According to r²SCAN+rVV10 with HSE06 band edges, a Hf-on-Ba antisite in Ba2HfSe2S2 [I4/mmm] (at the allowed chemical potentials that minimize its formation energy) (remark: further charges may be stable) has a formation energy in the +3 charge state with the Fermi level at the valence band maximum of -1.71 eV, a formation energy in the +2 charge state with the Fermi level at the valence band maximum of -1.84 eV, a formation energy in the +1 charge state with the Fermi level at the valence band maximum of -0.46 eV and a formation energy in the 0 charge state with the Fermi level at the valence band maximum of 0.94 eV.
According to r²SCAN with HSE06 band edges, an O atom occupying a Se lattice site in ullmannite-type BiIrSe (at the allowed chemical potentials that minimize its formation energy) has a formation energy in the +2 charge state with the Fermi level at the valence band maximum of 2.84 eV, a formation energy in the +1 charge state with the Fermi level at the valence band maximum of 2.53 eV and a formation energy in the 0 charge state with the Fermi level at the valence band maximum of 2.23 eV.
At the r²SCAN with HSE06 band edges level, a Ce atom occupying a Sc lattice site in pyrochlore Sc2Si2O7 (at the allowed chemical potentials that minimize its formation energy) shows a formation energy in the +1 charge state with the Fermi level at the valence band maximum of -1.41 eV and a formation energy in the 0 charge state with the Fermi level at the valence band maximum of 1.89 eV.
At the r²SCAN with HSE06 band edges level, a Li atom occupying a Zn lattice site in ordered ZnSiAs1.5P0.5 [C2] (at the allowed chemical potentials that minimize its formation energy) shows a formation energy in the 0 charge state with the Fermi level at the valence band maximum of 1.05 eV and a formation energy in the -1 charge state with the Fermi level at the valence band maximum of 1.08 eV.
At the r²SCAN with HSE06 band edges level, a Ho atom occupying a Ba lattice site in Ba2Ti4O9F2 [C2/m] (at the allowed chemical potentials that minimize its formation energy) (remark: further charges may be stable) shows a formation energy in the +1 charge state with the Fermi level at the valence band maximum of -2.85 eV.
At the r²SCAN+rVV10 with HSE06 band edges level, Al on Ga's site in GaAlSb2 [P-4m2] (in the growth that favours it most) shows a formation energy in the 0 charge state with the Fermi level at the valence band maximum of 0.01 eV.
At the r²SCAN with HSE06 band edges level, a Li vacancy in LiSi2N3 [Cmc2_1] (at the allowed chemical potentials that minimize its formation energy) (remark: further charges may be stable) shows a formation energy in the 0 charge state with the Fermi level at the valence band maximum of 2.42 eV and a formation energy in the -1 charge state with the Fermi level at the valence band maximum of 3.74 eV.
At the r²SCAN with HSE06 band edges level, a Ga-on-Ca antisite in Ca5Ga6O14 [Cmc2_1] (8b position, fractional coordinates 0.16, 0.4, 0.5, optimal growth conditions for forming the defect) shows a formation energy in the +1 charge state with the Fermi level at the valence band maximum of -1.93 eV and a formation energy in the -1 charge state with the Fermi level at the valence band maximum of 6.17 eV.